Within ωB97M-V//ωB97X-D3(BJ), gas-phase decomposition of the SiF₃(NCO)⁻ anion to NCO⁻ and neutral SiF₃ (remark: not checked against measurements) is found to have a dissociation energy (T = 0 K) of 2.29 eV.